Computed values

eta2-CuAl (space group C2/m), (31-2) surface by r²SCAN → surface energy 1.43 J/m2
LaMoO3 (space group Pnma), (121) surface by r2SCAN+U → surface energy 1.46 J/m2
In4SnSe8 (space group P-4), (312) surface by r2SCAN+rVV10 → surface energy 0.57 J/m2
Cd6GeO8(311) surface (space group Fm-3m) by r²SCAN → surface energy 1.19 J/m2
chromium oxide (Cr6O11) (space group P-1), (103)-oriented surface by r²SCAN → surface energy 1.23 J/m2
BaCu4As2 (space group R-3m), (10-11) surface by r2SCAN+rVV10 → surface energy 0.91 J/m2
ordered In0.75Ga0.25P(210) surface (space group P-43m) by r2SCAN+rVV10 → surface energy 0.62 J/m2
Li3LaAs2 (space group P-3m1), (01-12) surface by r2SCAN+rVV10 → surface energy 0.84 J/m2
η-Zr4Pd2O(111) surface by r²SCAN → surface energy 1.82 J/m2
Pb2P2S6(10-2) surface (space group P21/c) by r2SCAN+rVV10 → surface energy 0.29 J/m2
KPaO3 (space group Pm-3m), (210) surface by r²SCAN → surface energy 1.15 J/m2
scandium indium sulfide (Sc6InS3) (space group P21/m), (20-1)-oriented surface by r²SCAN → surface energy 1.05 J/m2